DFT results

MoSnZrO₆ (space group Cm) by DFT (r2SCAN) => mean distance from the Sn site to its 7 nearest neighbours 2.161 Å